Compound & Symmetry & Method & Remark & Formation energy [eV atom⁻¹] \\
\hline
AgTaSe2S & Cmc21 & LDA & doubtful: it includes the strain energy of another functional's geometry & -0.63 \\